[PBEsol] ordered Hf0.5Ti0.5O2 in P21/m: mean distance from Hf to its 5 nearest neighbours = 2.011 Å
[PBE] In2Hf2O7 in C2/m: mean distance from Hf to its 5 nearest neighbours = 2.044 Å
[PBE] ordered PbHf0.25Zr0.25Ti0.5O3 in Imm2: mean distance from Hf to its 5 nearest neighbours = 2.052 Å
[r2SCAN] ordered Zr0.5Hf0.5O2 in Pc: mean distance from Hf to its 5 nearest neighbours = 2.101 Å